La-Au-Ga compound LaAuGa6 (space group P4/mmm, #123)
functional: HSE06 hybrid DFT
volume: 19.9 Å³/atom

AgAlSiTe2Se2 (space group C2, #5)
functional: r2SCAN+D4
volume: 27.5 Å³/atom

barium calcium telluride Ba2CaTe3 (space group P-3m1, #164)
functional: DFT (PBEsol)
elastic Debye temperature: 192.3 K

GaB2NAs2 (space group P3m1, #156)
functional: HSE06 hybrid DFT
calculated band gap: 0.87 eV

niobium titanium indium boride NbTi2InB (space group P4/mmm, #123), on the lattice of HfTi2InB
functional: HSE06 hybrid DFT
density of states within about 0.2 eV of the Fermi level: 0.555 states/eV per atom

GaAl4N2P3 (space group I-4m2, #119)
functional: DFT-LDA
remark: without LO-TO splitting
top optical phonon: 601 cm-1

AlBN2 (space group R3m, #160), at 4.5 GPa
functional: HSE06 hybrid DFT
calculated band gap: 4.56 eV

W-Mn-Fe-Al compound WMnFeAl (space group F-43m, #216), +2% biaxial strain in the (001) plane
functional: SevenNet-0 (machine-learned potential)
remark: without LO-TO splitting
top optical phonon: 341 cm-1

Pd3PtS8 (space group P-3m1)
functional: rVV10
energy of formation: -0.35 eV/atom

As2SSe2 (space group R-3m), -0.75% biaxial strain in the (0001) plane
functional: SevenNet-l3i5+D3(BJ) (machine-learned potential)
energy relative to the unstrained cell: 0.643 meV/atom
mean in-plane stress, positive in tension: -0.677 GPa

MgBe5S2Te4 (space group P3m1, #156), +1.5% uniaxial strain along [0001]
functional: CHGNet 0.3.0+D3(BJ) (machine-learned potential)
energy relative to the unstrained cell: 1.343 meV/atom
uniaxial stress, positive in tension: 1.392 GPa

indium aluminum sulfide InAlS3 (space group R3c, #161)
functional: PET-OMat-S (machine-learned potential)
bulk modulus: 79 GPa